Simulation summary

formula & symmetry & method & E_f [eV/atom] \\
\hline
BiCu2InTe4 & R-3m, rhombohedral & r2SCAN+rVV10 & -0.2 \\
TaV2C2 & C2 & r2SCAN meta-GGA & -0.6 \\
Cs5Li3Al6TiF30 & Cm & r2SCAN meta-GGA & -3.6 \\
Nb6Si & C2/m, monoclinic & r2SCAN meta-GGA & -0.2 \\
MgCdGe & F-43m, cubic & r2SCAN+rVV10 & -0.1 \\
MgPdCu & P3 & r2SCAN meta-GGA & -0.5 \\
AsTeO4Br & P21/m, monoclinic & r2SCAN+rVV10 & -1.0 \\
Co2Zr2TaN5 & Pc & r2SCAN meta-GGA & -1.0 \\
FeWO4Cl & P4/nmm, tetragonal & r2SCAN+U+rVV10 & -1.8 \\
Y3RuSb4 & P4/nmm, tetragonal & r2SCAN+rVV10 & -0.9 \\
CoAlS3 & Pnma, orthorhombic & r2SCAN meta-GGA & -0.8 \\
Ni5B3 & C2/c, monoclinic & r2SCAN meta-GGA & -0.3 \\
LiFe2Ge & Pmmn, orthorhombic & r2SCAN meta-GGA & -0.1 \\
manganese thiochromite & C2/m, monoclinic & r2SCAN meta-GGA & -1.1 \\
LiInGe2 & P63/mmc, hexagonal & r2SCAN meta-GGA & -0.1 \\
Zn2Nb2Te5 & P-3m1 & r2SCAN+rVV10 & -0.3 \\